Simulation summary

SiI2CH2CHCH2* fragmentation step giving CH2CHCH2* + SiI2* on a CoSi2(110) slab with an Co/Si mixed termination | r2SCAN+rVV10//rev-vdW-DF2 (remark: the same calculation in rev-vdW-DF2 missed its lab check; no saddle, and the path may rise further) | energy of the proposed path's top above the adsorbed reactant 1.30 eV
HfZrO4 (Pc), C on O's site next to Sc on Hf's site, polar orthorhombic phase, Hf and Zr in alternate (001) planes, charge -1, on the O site with 2 Hf at 2.04 to 2.13 Å and 1 Zr at 2.17 Å, atom: Sc with 6 O at 2.07 to 2.27 Å and 1 C at 2.20 Å, part of the defect | HSE06 ΔSCF on r2SCAN geometries (remark: such values missed their lab check, which had only other elements) | core-level Sc 2p binding-energy shift (relative to Sc on Hf's site at charge -1) -1.19 eV
zinc selenide (ZnSe), Au_Zn defect, net spin moment: 1 μB for charge 0, 0 μB for charge -1 | r2SCAN + one-dimensional multiphonon theory with HSE06 coupling (remark: from an extrapolated curve; other routes probably dominate; such values missed their lab check badly, and real capture can be far faster) | direct multiphonon capture cross-section at 300 K (hole capture at charge -1) 2.3e-16 cm²
gas-phase abstraction NbH3Cp2 + NH2 → NbH2Cp2 + NH3 | ωB97M-V//ωB97X-D3(BJ) (remark: this method missed its lab check on activation energies) | activation enthalpy at 298 K (from separated reactants, doublet path) -10.5 kJ/mol
amorphous Ga-Zn oxide (Ga:Zn = 1:5), Ga atom (bonded to 4 O; 3.95 Å from the defect) at an O vacancy holding one H (charge +1; as H on metal; the missing O was bonded to 1 Ga and 3 Zn; nearest metals Zn at 1.7 Å, Zn at 2.1 Å, Zn at 2.2 Å, Ga at 3.0 Å and Zn at 3.4 Å) | LAK on r2SCAN geometries (remark: such values missed their lab check; a learned potential made the glass) | quadrupole coupling C_Q of ⁷¹Ga -17.8 MHz
gaseous MoO2(OMe)2, name: dimethoxodioxomolybdenum | G0W0@ωB97X-D3(BJ)//ωB97X-D3(BJ) (remark: not checked against measurements) | binding energy of occupied level 13 (counted from the highest, with levels of like energy grouped) 31.0 eV
the reaction CH3OH* → CH3* + OH* on Mo(110) precovered with 10.7 O per nm², 1.12 nm² cell | harmonic transition-state theory on optB88-vdW//rev-vdW-DF2 (remark: the same calculation in rev-vdW-DF2 missed its lab check on clean surfaces' barriers; the layer has a lower arrangement that the search missed) | log10 of the forward rate constant in s⁻¹ (200 °C) 1.0 | log10 of the forward rate constant in s⁻¹ (300 °C) 3.2 | log10 of the forward rate constant in s⁻¹ (400 °C) 4.8 | log10 of the backward rate constant in s⁻¹ (300 °C, per site at unit coverages) -7.8 | log10 of the reaction probability per collision from the gas (300 °C, if the layer doesn't block it) -4.2
molybdenum carbide (Mo2C) (Pbcn, no. 60), boron diffusing interstitially, slowest direction, parallel to [010] | RPBE + harmonic transition-state theory on rescaled r2SCAN geometries and vibrations (remark: not checked against measurements; one saddle of the network is mostly a move of host atoms, with an assumed prefactor; most of the impurity would be trapped at vacancies, so a measured diffusivity would be lower) | log10 of the diffusivity in m²/s (100 °C) -42.4 | log10 of the diffusivity in m²/s (400 °C) -26.1 | log10 of the diffusivity in m²/s (800 °C) -18.6 | activation energy of diffusion (Arrhenius slope at 400 °C) 2.70 eV | log10 of the diffusion prefactor D0 in m²/s (400 °C) -5.8
MgO (Fm-3m), Li on Mg's site next to N on O's site, charge 0, spin 1, about C2v symmetry, nucleus: Mg with 5 O at 2.03 to 2.12 Å and 1 N at 2.19 Å, 2.19 Å from the atom with the most spin, mean of 4 alike | DD-PBE0 on HSE06 geometries (remark: the isotropic part lacks core polarization) | isotropic ²⁵Mg hyperfine coupling a 1.52 MHz | axial ²⁵Mg hyperfine coupling b (A∥ = a + 2b) -0.54 MHz
reaction of H3PO4 with the tin silicate model compound SnF3-OSi(OH)3 to break the Sn–O bond under aqueous conditions, plus 3 explicit H2O, etchant conc. 1 M, route beginning with attachment of the incoming group to the metal | LC-ωPBE-D3(BJ)/SMD//B3LYP-D4 (remark: this method missed its lab check; the metal has fewer neighbors than in many solids, so may react far more easily than its film; the metal may hold too few waters; ωB97M-V's barriers on metals are below measured ones; forms with a further bridge, which can be much lower, were left out) | Gibbs energy barrier at 25 °C (largest rise from the reactants or any minimum reached first) 65.2 kJ/mol | log10 of the Eyring rate per bond in s⁻¹ (25 °C, 1 mol/L of etchant) 1.4
amorphous In-Ga-Zn oxide (In:Ga:Zn = 2:1:1), metal atom (of those within 4 Å) whose 1s level changes most at an O vacancy (charge +2) | HSE06 ΔSCF on r2SCAN geometries (remark: not checked against measurements; a learned potential made the glass; most sites include a lasting rearrangement of the glass) | scatter (1σ) of the core-level Ga 2p binding-energy shift (over 5 sites where that is Ga) 0.47 eV
solid Co(C10H16BN4)2 (C10H16BN4 has SMILES Cc1cc(C)n([BH2-]n2nc(C)cc2C)n1), P21/c molecular crystal with 4 formula units in the primitive unit cell | r2SCAN+rVV10//rev-vdW-DF2 (remark: the same calculation in rev-vdW-DF2 missed its lab check on differences between like compounds) | static sublimation energy (no vibrations) 181.1 kJ/mol | sublimation enthalpy at 298 K (estimated as the static energy minus 2RT) 176.2 kJ/mol
amorphous In-Ga-Zn oxide (In:Ga:Zn = 4:2:3), O atom (neighbours Ga at 1.85 Å (which has 4 O), In at 2.14 Å (6 O), In at 2.26 Å (6 O); 2.76 Å from the defect) at an O vacancy with one H 2.8 Å away (charge 0; as H on metal; the missing O was bonded to 2 In and 1 Ga; the metals nearest to the vacant site are Ga at 1.8 Å, Ga at 2.3 Å, In at 2.4 Å, Zn at 2.5 Å and In at 2.9 Å) | LAK on r2SCAN geometries (remark: a learned potential made the glass; it may ionize in a larger cell; this form is never the stable one in HSE06) | net s spin on the atom (in its PAW sphere) 0.005 electrons | net p spin on the atom (in its PAW sphere) 0.035 electrons
amorphous In-Ga-Zn-O (In:Ga:Zn = 1:4:1), O atom (bonded to 3 Ga at 1.86 to 2.05 Å), undefected host, quenched structure no. 8 | r²SCAN (remark: such values missed their lab check; a learned potential made the glass) | quadrupole coupling C_Q of ¹⁷O 5.12 MHz | field-gradient asymmetry η 0.36
cadmium sulfide (CdS) (F-43m, no. 216), [100] tensile deformation with full transverse and shear relaxation | r²SCAN (remark: past the first instability in r2SCAN) | volume change (at 55% tensile strain) 13.8 % | volume change (at 57.5% tensile strain) 9.5 %
V_O near the interface of amorphous SiO2 deposited on monolayer MoS2, 4.5 Å into the amorphous SiO2 from interface 1, total charge 0, reaction: Si-Si + H2O → Si-OH + H-Si | HSE06+D3(BJ) + transition-state theory with a kT/h prefactor (remark: one path at one site in one model; may include a change elsewhere in the stack; the reactants have a lower arrangement; not checked against measurements) | log10 of the zero-point-corrected forward rate per second (at 125 °C) -13.4 | log10 of the zero-point-corrected forward rate per second (at 400 °C) -2.4
monoclinic ZrO2 (P21/c), Nb on Zr's site next to Sc on Zr's site, charge 0, atom: O with 1 Nb at 1.88 Å, 1 Sc at 2.17 Å and 1 Zr at 2.22 Å, 1.9 Å from the defect | r2SCAN ΔSCF (remark: such values missed their lab check) | core-level O 1s binding-energy shift (relative to the same site in the perfect crystal) 0.39 eV | core-level O 1s binding-energy shift (relative to the mean over O's sites in the perfect crystal) 0.16 eV | initial-state part of the O 1s shift (relative to the same site in the perfect crystal) 0.60 eV | final-state (screening) part of the O 1s shift (relative to the same site in the perfect crystal) -0.21 eV
amorphous Ga2O3, Ga atom (bonded to 5 O; 3.19 Å from the defect) at interstitial H (charge -1; as H on metal; nearest metals Ga at 1.6 Å, Ga at 2.5 Å, Ga at 3.0 Å, Ga at 3.2 Å and Ga at 3.3 Å) | LAK on r2SCAN geometries (remark: such values missed their lab check; a learned potential made the glass; usually not the lowest form at this charge; includes a lasting rearrangement of the glass) | quadrupole coupling C_Q of ⁷¹Ga 16.9 MHz
zincblende Ge0.5Si0.5, W_Si defect, ordered structure, charge state -1, 1 unpaired electron | r²SCAN | distance from W to Ge (the 4 nearest Ge) 2.45 Å
Ir(CH2CHCH2)(CH2CHCH) adsorbed on the AlCl-precovered (5.9 nm⁻²), Al/Ir-terminated IrAl(110) surface, A = 1.02 nm² | rev-vdW-DF2 (remark: the layer rearranges into a higher form than its reference, and a lower one may exist; an adsorbed state may be short-lived) | shortest bond from adsorbate Ir to surface Al 2.61 Å | shortest bond from adsorbate Ir to surface Ir 2.85 Å | shortest bond from adsorbate C to surface Ir 2.08 Å | longest Ir-C bond length within the adsorbate 2.26 Å | longest C-C bond length within the adsorbate 1.47 Å
clean Ru(0001), Cl atom (in Cl4W; bonded to W) of reacted WCl6 (split into Cl4W (on Ru) and 2 × Cl (on Ru)), surface coverage 0.99 nm⁻² | RPBE ΔSCF on r2SCAN+rVV10 geometries (remark: its lab check passed, but had no case like this; other products may be lower) | core-level Cl 2p3/2 binding energy (from the Fermi level, calibrated to one measured line) 198.17 eV
Si, Pt_Si-S_Si associate, charge 0, spin 1, about C3v symmetry, nucleus: Si with 4 Si at 2.35 to 2.36 Å, 6.05 Å from the atom with the most spin, mean of 3 alike | DD-PBE0 on HSE06 geometries (remark: the ground state is unsure; sensitive to the k-mesh; rough, as it's sensitive to the k-mesh; the isotropic part lacks core polarization) | isotropic ²⁹Si hyperfine coupling a -4.56 MHz | axial ²⁹Si hyperfine coupling b (A∥ = a + 2b) -0.93 MHz
amorphous In-Ga oxide (In:Ga = 1:2), O atom (bonded to 1 In and 2 Ga; 3.83 Å from the defect) at interstitial H (charge -1; as a hydroxyl; nearest metals Ga at 2.5 Å, Ga at 2.6 Å, In at 2.6 Å, Ga at 2.8 Å and In at 2.8 Å) | r²SCAN (remark: such values missed their lab check; a learned potential made the glass; metals trap two of the electrons, and in HSE06 such forms are almost never as stable as charge +1; includes a lasting rearrangement of the glass) | quadrupole coupling C_Q of ¹⁷O 5.37 MHz | field-gradient asymmetry η 0.15
clean NiSi(010) (Pnma setting, b the shortest axis), reacted SiMe3(NHSiMe3) (split into C3H9Si (on Si) and C3H10NSi (on Si)), surface coverage 0.44 nm⁻² | r2SCAN on r2SCAN+rVV10 geometries (remark: the thin slab distorts; the surface is metastable, as it has a lower form; other products may be lower) | work function with the adsorbate 4.30 eV
clean Ir(111), C atom (in C4H12N2Ti; bonded to 3 H and N; one of 4 alike) of the adsorbed product of the step Ti(NMe2)3* → Ti(NMe2)2* + NMe2* (earlier: Ti(NMe2)4 dissociates at its bond to NMe2), surface coverage 0.98 nm⁻² | RPBE ΔSCF on r2SCAN+rVV10 geometries (remark: its lab check passed, but had no case like this; the product may have lower forms) | core-level C 1s binding energy (from the Fermi level, calibrated to one measured line) 285.29 eV
interstitial oxygen near the interface of SiO2 with Si0.5Ge0.5(001) pseudomorphically strained to Si, 0.9 Å into the Si0.5Ge0.5 from interface 2, bonded to 1 Ge + 1 Si at charge 0, bonded to 2 Si at charge -2, Fermi level at the VBM of Si0.5Ge0.5, against O2 molecules | HSE06 (remark: one site in one model; not checked against measurements) | formation energy (charge 0) -3.15 eV
gas-phase ion-pair formation e⁻ + Mg(tBu)2 → Mg(tBu)⁻ + tBu⁺ + e⁻ | ωB97M-V//ωB97X-D3(BJ) (remark: not checked against measurements) | thermochemical threshold energy at 0 K 7.59 eV
gas-phase abstraction Mo((CH3)3CN)2Cl2 + CH3 → Mo(CH3C(CH2)(CH3)N)((CH3)3CN)Cl2 + CH4 | ωB97X-D3(BJ) (remark: a species has a lower, rearranged form) | Hirshfeld charge on the Mo in the first product 0.70 e
Zr at the Mo(110)/bilayer graphene coincidence interface, area per solute 1.12 nm², commensurate at 16:22 surface cells, twist angle of 6.2°, in-plane strains of -0.1% and -2.6% in the graphene | r2SCAN+rVV10 (remark: the same calculation in r2SCAN missed its lab check; an idealized interface, with no sites tried inside the graphene) | Rice-Wang change in the work of separation per solute atom (negative if embrittling) (solute on the graphene fracture surface) 6.08 eV | change in the work of separation per area (solute on the graphene fracture surface) 0.87 J/m²
Cu (Fm-3m, no. 225), Co_Cu–Mn_Cu defect pair, supercell size: 108 sites | r²SCAN (remark: not checked against measurements; a lower filling of the d orbitals may be missing; only an order of magnitude, with no vibrational entropy) | log10 of the equilibrium pairing constant (the pairs' concentration over the product of the lone atoms', all per host atom, in dilute solution at 100 °C) 2.0 | log10 of the equilibrium pairing constant (the pairs' concentration over the product of the lone atoms', all per host atom, in dilute solution at 400 °C) 1.8
rhombohedral LaAlO3 (R-3c, no. 167), N_O-N_O associate, charge 0, C1 symmetry, local vibrational mode: the only one found about its light atoms | r²SCAN | share of the mode's kinetic energy (on an Al 1.86 Å from the defect's N) 0.29 | share of the mode's kinetic energy (on the other of the defect's two N) 0.17 | share of the mode's kinetic energy (on a nearby O) 0.17 | share of the mode's kinetic energy (on one of the defect's two N) 0.14
ruthenium silicide (RuSi) (Pm-3m, no. 221), vacancy-mediated migration of sodium, substitutional on the Si site, paired with V_Si | RPBE on r2SCAN geometries (remark: not checked against measurements; activation energies built on it missed their lab check) | migration barrier (in all three dimensions) 2.07 eV | top of the highest hop in which the guest moves (above the lowest guest-vacancy pair) 2.07 eV